Simulation summary

Q: What does optB88-vdW//rev-vdW-DF2 give for the reaction TaCp(NH)(CO)* → TaCp(NH)* + CO* on N-terminated ε-TaN(10-11) (remark: this method puts whole depositions too far uphill)?
A: The reaction energy (each species adsorbed separately) is 0.48 eV.

Q: What does DFT (r2SCAN) give for a Zn atom (bonded to 4 O; 3.95 Å from the defect) at interstitial H (charge -1; as a hydroxyl; nearest metals Zn at 2.4 Å, Zn at 2.5 Å, Ga at 2.5 Å, In at 2.8 Å and Ga at 3.0 Å) in amorphous In-Ga-Zn oxide (In:Ga:Zn = 2:1:3) (remark: not checked against measurements; a learned potential made the glass; metals trap two of the electrons, and in HSE06 such forms are almost never as stable as charge +1; includes a lasting rearrangement of the glass; without the cell's charged background, about 0.2 eV higher per unit of positive charge; with the core hole its sign may differ)?
A: The initial-state Zn 1s binding-energy shift (relative to its element's mean in the defect-free film) is 0.21 eV and the initial-state Zn 1s binding-energy shift (relative to the same atom without the defect) is -0.06 eV.

Task: estimate the HSE06 on r2SCAN geometries result for wurtzite CdS (P63mc) with I on 2.78% of the S sites (5.5×10²⁰ cm⁻³) (periodic array of neutral dopants, at the undoped r2SCAN+rVV10 lattice, no spin-orbit coupling) (remark: not checked against measurements).
Answer: band velocity relative to the undoped band's (corrected for the array's band folding, at the Fermi surface) 1.01, spectral weight kept by the unfolded band (at the Fermi surface) 98 %, share of the band on I (at the Fermi surface) 1.1 % and share of the band on the replaced atom before doping (at the Fermi surface) 1.5 %

Q: What does rev-vdW-DF2 give for CHCCCHCHO adsorbed on Ir(100)?
A: The shortest bond from adsorbate C to surface Ir is 2.03 Å, the shortest bond from adsorbate O to surface Ir is 2.00 Å, the longest C-H bond length within the adsorbate is 1.10 Å, the longest C-C bond length within the adsorbate is 1.50 Å and the C-O bond length within the adsorbate is 1.37 Å.

Q: What does HISS + one-dimensional multiphonon theory with HSE06 coupling give for a substitutional W impurity at the Hf site next to a Hf-site vacancy in monoclinic hafnium oxide in P21/c, no. 14 (total magnetic moment 2 μB for q = +2 and 1 μB for q = +1) (remark: the same atoms are lower as another defect; the pair isn't bound at some charges; the host also self-traps holes; such values missed their lab check badly, and real capture can be far faster)?
A: The direct multiphonon capture cross-section at 300 K (hole capture at charge +1) is 1.5e-17 cm².

Q: What does HSE06 on r2SCAN geometries give for a Ga atom (bonded to 5 O; 3.89 Å from the defect) at interstitial H (charge +1; as a hydroxyl; nearest metals Ga at 2.4 Å, Zn at 2.4 Å, Ga at 2.9 Å, Zn at 3.0 Å and In at 3.3 Å) in amorphous multicomponent oxide with In, Ga and Zn cations in a mole ratio of 2:1:2 (remark: such values missed their lab check; a learned potential made the glass)?
A: The quadrupole coupling C_Q of ⁷¹Ga is -18.8 MHz.

Task: estimate the DFT-PBEsol result for magnesium- and silicon-codoped wurtzite AlN, with 16.7% and 16.7% of cation sites occupied, respectively ((0001) thin film, +3% epitaxial strain, one Al32Mg8Si8N48 SQS supercell, lowest unconstrained path found for ferroelectric switching of 48 f.u.) (remark: not checked against measurements).
Answer: switching barrier 70.6 meV per formula unit

Task: estimate the HSE06-D3(BJ) on r2SCAN+rVV10 geometries result for a bilayer of WSSe (Se-W-S from the bottom) on WSSe (S-W-Se from the bottom) midway between AbA BcB and AbA CaC stacking (at +2% biaxial strain, sites lettered from the bottom, anions in capitals) (remark: not checked against measurements; sensitive to the layer spacing, which this method didn't relax).
Answer: energy relative to AbA BcB stacking 28.54 meV per unit cell

Task: estimate the PBEsol on r2SCAN geometries result for the Nb interstitial in hexagonal Ta5N6 (tantalum nitride) in P63/mcm, no. 193 (remark: not checked against measurements).
Answer: solution energy (against bulk Nb) 1.13 eV

Q: What does ωB97M-V//ωB97X-D3(BJ) give for the RhCl3·(CH3)2NNH2 adduct preceding gas-phase protolysis to Rh(CH3N(CH3)NH)Cl2 and HCl (singlet spin state) (remark: not checked against measurements; a ground state's spin is unsure)?
A: The enthalpy at 298 K relative to the separated reactants is -192.4 kJ/mol.

Q: What does PBE0-D3(BJ)/SMD//B3LYP-D4 with 12 explicit outer waters give for the formation of the neutral complex [Zn(C7H3NO4)(H2O)3] from [Zn(H2O)6]²⁺ and C7H3NO4²⁻ with release of 3 H2O in aqueous solution (ligand, in any protonation state: dipicolinate) (remark: the same calculation in ωB97M-V/SMD missed its lab check; the method's mean absolute error on like measurements is 3.3 log units; a structure keeps a stray imaginary mode)?
A: The log10 of the binding constant at 25 °C is 13.6.

Q: What does DFT (r2SCAN) give for an O atom (bonded to 3 In and 1 Ga at 1.99 to 2.48 Å) in amorphous multicomponent oxide with In, Ga and Zn cations in a mole ratio of 10:1:1 (sample 6, generated by quenching, no defect introduced) (remark: such values missed their lab check; a learned potential made the glass; the sign means little, as η is near 1)?
A: The quadrupole coupling C_Q of ¹⁷O is -3.01 MHz and the field-gradient asymmetry η is 0.98.

Q: What does DFT (r2SCAN) give for amorphous In-Ga-Zn oxide (In:Ga:Zn = 5:1:6) (defect-free) (remark: such values missed their lab check; a learned potential made the glass)?
A: The mean size of the quadrupole coupling C_Q of ¹⁷O (mean over 7 quenched samples) is 2.94 MHz, the mean size of the quadrupole coupling C_Q of ¹⁷O (lowest of 7 quenched samples) is 2.65 MHz, the mean size of the quadrupole coupling C_Q of ¹⁷O (highest of 7 quenched samples) is 3.06 MHz, the scatter (1σ) of the mean size of the quadrupole coupling C_Q of ¹⁷O (over 7 quenched samples) is 0.15 MHz, the mean size of the quadrupole coupling C_Q of ⁶⁷Zn (mean over 7 quenched samples) is 20.7 MHz and the mean size of the quadrupole coupling C_Q of ⁶⁷Zn (lowest of 7 quenched samples) is 20.1 MHz.

Q: What does collision-limit rate theory on ωB97M-V//ωB97X-D3(BJ) give for the protolytic elimination of HCl from Sn(NH2)Cl + NH3 to form Sn(NH2)2 in the gas phase (remark: this method missed its lab check on rates; no saddle was found, and the real rate may be far lower)?
A: The log10 of an upper bound on the reaction probability per collision (100 °C, high-pressure limit) is -14.5, the log10 of an upper bound on the reaction probability per collision (200 °C, high-pressure limit) is -11.5, the log10 of an upper bound on the reaction probability per collision (300 °C, high-pressure limit) is -9.5 and the log10 of an upper bound on the reaction probability per collision (400 °C, high-pressure limit) is -8.1.

Q: What does DD-RSH-CAM give for a substitutional Zn impurity at the Sb site in stibnite (antimony trisulfide) (4c site, 6-fold coordinated by sulfur, average site–S distance 2.84 Å)?
A: The distance from the Zn atom to its nearest neighbour, S (charge +1) is 2.35 Å, the displacement of the Zn atom from the lattice site (charge +1) is 0.76 Å, the distance from the Zn atom to its nearest neighbour, S (charge -1) is 2.30 Å and the displacement of the Zn atom from the lattice site (charge -1) is 0.98 Å.

Q: What does TASK on r2SCAN geometries give for Mg-substituted AlP (F-43m, 3.12% Mg occupancy on the Al site, 7.6×10²⁰ cm⁻³) (periodic dopants in charge state q = 0, undoped lattice parameters from r2SCAN, w/o SOC) (remark: the same calculation in HSE06 missed its lab check)?
A: The calculated change in the band gap (undoped host with as many holes in jellium) is 0.030 eV, the optical effective mass (undoped host with as many holes in jellium) is 0.633 m_e and the unscreened plasma energy (undoped host with as many holes in jellium) is 1.29 eV.

Task: estimate the LDA on r2SCAN+rVV10 geometries result for a free-standing (10-10) film of 6 cation layers cut from wurtzite (P63mc) AlN (3×2 cell, bare, doped with 1 In for Al per 92 Å² cell, dopants in the outermost cation layer) (remark: the same calculation in r2SCAN+rVV10 missed its lab check).
Answer: segregation energy from the film's middle (negative if favorable) -0.618 eV per In

Q: What does r2SCAN+rVV10 give for a SnSSe monolayer on a GaSe monolayer in AbbA CbA stacking, with SnSSe ordered Se-Sn-S from the bottom (atomic planes listed from the bottom, A/B/C for anions, layers strained to share one in-plane unit cell) (remark: not checked against measurements)?
A: The calculated band gap is 0.9 eV.

Q: What does HSE06 on r2SCAN geometries give for an O atom (bonded to 3 In and 1 Ga at 1.93 to 2.32 Å) in amorphous ternary oxide containing indium and gallium in a mole ratio of 3 to 1 (sample 5, generated by quenching, no defect introduced) (remark: such values missed their lab check; a learned potential made the glass)?
A: The quadrupole coupling C_Q of ¹⁷O is 2.79 MHz.

Q: What does binary-encounter-Bethe (BEB) theory on G0W0 levels//ωB97X-D3(BJ) give for gaseous SiH3(iPr) (name: isopropylsilane) (remark: this method missed its lab check)?
A: The peak total electron-impact ionization cross section is 13.4 Å².

Task: estimate the rev-vdW-DF2 result for CH2OH adsorbed on Mo(321) precovered with 1.2 PhEt per nm² (1.67 nm² cell, PhEt: ethylbenzene) (remark: this method missed its lab check on clean surfaces; the clean surface's cell may differ in width).
Answer: change in adsorption energy from the clean surface (positive if weaker) 0.07 eV

Task: estimate the r2SCAN+rVV10 result for a free-standing ZrO2 slab (parent phase: antipolar orthorhombic Pbca, orientation: (211), cation layers: 5) (top and bottom surfaces each with 4 O swapped for as many NH per 91 Å², Miller indices of the 10.1 × 5.3 × 5.1 Å cell) (remark: not checked against measurements).
Answer: surface stress along the cell's 7.32 Å edge (positive if tensile) 3.21 N/m, surface stress perpendicular to the cell's 7.32 Å edge (positive if tensile) 2.63 N/m and magnitude of the shear surface stress along the cell's 7.32 Å edge 0.10 N/m

Q: What does DFT (r2SCAN) give for O_i in a-In-Ga-Zn-O (In:Ga:Zn = 4:2:3) (charge 0, as a peroxide ion, with O bonded to In at 2.14 Å, In at 2.25 Å, In at 2.34 Å, and O bonded to In at 2.15 Å) (remark: a learned potential made the glass)?
A: The O-O bond length is 1.478 Å, the highest harmonic wavenumber of the defect's atoms, with the host held is 881 cm-1 and the mean Bader charge of that O is -0.71 e.

Q: What does PBE0-D3(BJ) on r2SCAN+rVV10 geometries give for the reaction Al-N + H2 → Al-H + H-N of one molecule with one Al-N bond in amorphous Al3O3N network (for a single 1.93 Å bond picked because its product lies low, with 2 O and 2 N on the attacked Al and 4 Al on the leaving N, at 100°, 107° and 107° to the bond) (remark: the same calculation in r2SCAN+rVV10 missed its lab check on reaction energies; a learned potential made the glass; other bonds change too; the search is unsure in glasses with a metal)?
A: The reaction energy (from the free gas and the empty glass, negative if favourable) is -0.16 eV.